Calculated properties

## TaCo2 in Fd-3m, spins alternating (001) planes
PBEsol results
mean density of states in a window of roughly ±0.2 eV centred on EF: 1.553 states/eV per atom
maximum spin magnetic moment on a single atom: 0.000 Bohr magnetons
relative energy (reference: run with ferromagnetic initial moments): 2.45 meV per Co atom

## FeV₂TeS₅ in Cm
r2SCAN+rVV10 results
remark: doubtful
mean density of states in a window of roughly ±0.2 eV centred on EF: 0.297 states/eV per atom
DOS spin polarization near EF: -32.68 %
maximum spin magnetic moment on a single atom: 2.728 Bohr magnetons

## UCo₂Ge₂ in I4/mmm, +2.4% biaxial strain in the (001) plane
HSE06 results
mean density of states in a window of roughly ±0.2 eV centred on EF: 0.340 states/eV per atom
DOS spin polarization near EF: 42.02 %
maximum spin magnetic moment on a single atom: 2.539 Bohr magnetons

## Ni2B in I4/mcm, -0.5% uniaxial strain along [001]
PBEsol results
mean density of states in a window of roughly ±0.2 eV centred on EF: 0.618 states/eV per atom
energy relative to the unstrained structure: 0.209 meV atom⁻¹
tension-positive uniaxial stress: -1.506 GPa

## Ga₄AlN₂As₃ in R3m, +2% biaxial strain in the (0001) plane, other dimensions held
LDA results
mean density of states in a window of roughly ±0.2 eV centred on EF: 0.072 states/eV per atom

## Pu₄BiP₃ in Pm-3m
HSE06 results
mean density of states in a window of roughly ±0.2 eV centred on EF: 0.426 states/eV per atom
DOS spin polarization near EF: 92.49 %
maximum spin magnetic moment on a single atom: 4.871 Bohr magnetons

## Co4CuAl5 in R-3m
LDA results
mean density of states in a window of roughly ±0.2 eV centred on EF: 0.537 states/eV per atom

## Nb₃W₅ in Im-3m, -2.4% biaxial strain in the (001) plane
HSE06 results
mean density of states in a window of roughly ±0.2 eV centred on EF: 0.391 states/eV per atom
energy relative to the unstrained structure: 27.06 meV atom⁻¹
average in-plane stress (σxx + σyy)/2 (tensile > 0): -11.97 GPa

## Y3CoAl3Si2 in P-62m
LDA results
mean density of states in a window of roughly ±0.2 eV centred on EF: 0.288 states/eV per atom

## Hf₂GaAl₃ in R-3m
HSE03 results
remark: doubtful
mean density of states in a window of roughly ±0.2 eV centred on EF: 0.207 states/eV per atom

## Zr2PbP in P63/mmc, -1.5% biaxial strain in the (10-10) plane, other dimensions held
vdW-DF3-opt2 results
remark: doubtful: the average over energy may be far from the value at the Fermi level itself, and can even change the other way
mean density of states in a window of roughly ±0.2 eV centred on EF: 0.733 states/eV per atom

## PdAgGa₂ in P4/mmm, on the lattice of PdCuGa2
HSE03 results
mean density of states in a window of roughly ±0.2 eV centred on EF: 0.184 states/eV per atom
mean Fermi velocity ⟨vF⟩: 13.19 10⁵ m/s